Computed values

Within DD-RSH-CAM, Si_Al in InAl7N8 in Cm (an ordered alloy, on the 4b site with 4 N neighbours at a mean 1.89 Å) (remark: this method missed its lab check) is found to have a highest stable charge state of 1 e and a lower limit of the stable charge states of 0.00 e.
Interstitial Cu in 3C-SiC in F-43m was studied in r2SCAN with HSE06 band edges (remark: a lower state may be missing), where its highest stable charge state equals 1 e and its lower limit of the stable charge states equals 0.00 e.
Within DD-RSH-CAM, Mn_i in sinoite (Si2ON2) (remark: a lower state may be missing; this method missed its lab check) is found to have a highest stable charge state of 2 e and a lower limit of the stable charge states of -3 e.
In_Ti in rutile (TiO2) was studied in HSE06 (remark: a lower state may be missing; a charge may not be stable; a further charge may be stable; not checked against measurements), where its highest stable charge state equals 1 e.